A (001) slab of Ti9W2O24 in C2 was studied in r2SCAN+rVV10, where its VBM depth below vacuum (semi-local functional) equals 8.93 eV and its semilocal electron affinity χ = E_vac − EC equals 7.44 eV. Within r2SCAN+rVV10, a (10-10) slab of La3ZnAlSeS6 in P63 (against: water) is found to have a VBM depth below vacuum (semi-local functional) of 5.56 eV and a semilocal electron affinity χ = E_vac − EC of 3.07 eV. A (2-1-12) slab of Tm8C3S6 in P-31m (against: TiO2) was studied in DFT-r2SCAN (remark: 4f levels left out), where its VBM depth below vacuum (semi-local functional) equals 4.19 eV and its semilocal electron affinity χ = E_vac − EC equals 3.74 eV. The (100) surface of Ba3Sr(O2)4 in Cmmm was studied in r2SCAN+rVV10 (remark: from the mean of two faces 0.3 eV apart; the crystal distorts in a learned potential), where its VBM depth below vacuum (semi-local functional) equals 4.74 eV and its semilocal electron affinity χ = E_vac − EC equals 1.99 eV.